α-Na3Hg (P63/mmc): calculated and measured properties

Density. Calculations give 3.57 g/cm³ with DFT-PBE. Measurements give 3.56 g/cm³ (α, Na3As type, 307 K, X-ray density from lattice parameters).